With LDA, we obtain for HfTaC2 [#8] (remark: doubtful: it includes the strain energy of another functional's geometry) a formation energy of -0.87 eV atom⁻¹.
Calculations on AgYO2 [#194] ((11-20)-plane biaxial strain: -1.5%, cell clamped out of plane) with PBEsol (remark: without LO-TO splitting) yield a highest Γ-point phonon frequency of 688 cm⁻¹.